Calculated properties

- the aqueous cleavage of the Ge-Sn bond of GeF3-SnH3 (a cluster model of GeSn) by HF, 3 further explicit waters, etchant at 1 mol/L, associative path: PBE0-D3(BJ)/SMD//B3LYP-D4 (remark: this method missed its lab check) activation free energy at 25 °C (largest rise from the reactants or any earlier minimum) 182.9 kJ/mol, log10 of the Eyring rate constant per bond (s⁻¹) at 25 °C and 1 M etchant -19.3
- aqueous cleavage of the Si-P bond of SiH2(OH)-PH2 (a cluster model of phosphorus-doped silicon) by HF, 3 additional explicit water molecules, 1 M etchant, associative mechanism: ωB97M-V/SMD//B3LYP-D4 (remark: this method missed its lab check) activation free energy at 25 °C (largest rise from the reactants or any earlier minimum) 54.3 kJ/mol, log10 of the Eyring rate constant per bond (s⁻¹) at 25 °C and 1 M etchant 3.3, Eyring log(k2/M⁻¹ s⁻¹) per bond at 25 °C and infinite dilution 3.3
- the aqueous cleavage of the Si-O bond of SiF3-OSiH3 (a cluster model of SiO2) by water, 3 further explicit waters, in pure water, associative path: DLPNO-CCSD(T)/CBS//B3LYP-D4 plus ωB97M-V/SMD solvation (remark: this method missed its lab check) activation free energy at 25 °C (largest rise from the reactants or any earlier minimum) 35.7 kJ/mol, base-10 logarithm of the per-bond Eyring rate (s⁻¹) in neat water at 25 °C 6.5
- aqueous cleavage of the Si-O bond of Si(CH2NH2)(OH)2-OSiH3 (a cluster model of a low-k film or a silane's monolayer) by HF2⁻, 3 additional explicit water molecules, 1 M etchant, associative mechanism: PBE0-D3(BJ)/SMD//B3LYP-D4 (remark: this method missed its lab check) activation free energy at 25 °C (largest rise from the reactants or any earlier minimum) 46.3 kJ/mol, log10 of the Eyring rate constant per bond (s⁻¹) at 25 °C and 1 M etchant 4.7